Computed values

Q: What does RPBE//rev-vdW-DF2 give for H2 on Al/Ni-terminated NiAl(110) in the presence of preadsorbed chlorine (7.5 × 10¹⁴ atoms/cm²) (lateral cell area: 0.94 nm²) (remark: the same calculation in rev-vdW-DF2 missed its lab check on clean surfaces)?
A: The surface binding energy of the adsorbate, Eb (negative if bound) is 0.05 eV.

Task: estimate the RPBE-D3//r2SCAN+rVV10 result for clean anatase TiO2(101) with adsorbed O3 (non-dissociative adsorption, θ = 0.86 nm⁻²).
Answer: adsorption energy, negative when adsorption is favourable -0.28 eV